Calculated properties

With HSE06 ΔSCF, we obtain for a Ge atom (bonded to 1 H at 1.53 Å and 3 Ge at 2.40 to 2.46 Å; 0.9 Å into the Ge from the interface) in a stack of GeO₂ on (001) germanium (remark: atoms' shifts narrowly missed their lab check; one small model of the interface) a core-level Ge 2p binding-energy shift (relative to the mean line inside the Ge) of -0.12 eV.
Calculations on a Ge atom (bonded to 3 Si at 2.41 to 2.46 Å; 3.5 Å from the defect's centre; 0.5 Å into the Si0.5Ge0.5 from the interface) at a Si vacancy (charge -2; 2.0 Å into the Si from the interface) in a stack of pseudomorphic Si₀.₅Ge₀.₅/Si(001) with HSE06 ΔSCF (remark: atoms' shifts narrowly missed their lab check; one small model of the interface) yield a core-level Ge 2p binding-energy shift (relative to the mean line inside the Si0.5Ge0.5 without the defect) of -1.06 eV.
With r2SCAN ΔSCF, we obtain for a substitutional indium dopant paired with a substitutional indium dopant in Ge (at the measured lattice, charge 0, atom: Ge with 3 Ge at 2.43 to 2.46 Å and 1 In at 2.54 Å, 2.5 Å from the defect) (remark: such values missed their lab check; one k-point can split like atoms by about 0.3 eV) a core-level Ge 2p binding-energy shift (relative to the perfect crystal) of -0.35 eV, an initial-state part of the Ge 2p shift (relative to the perfect crystal) of -0.28 eV and a final-state (screening) part of the Ge 2p shift (relative to the perfect crystal) of -0.07 eV.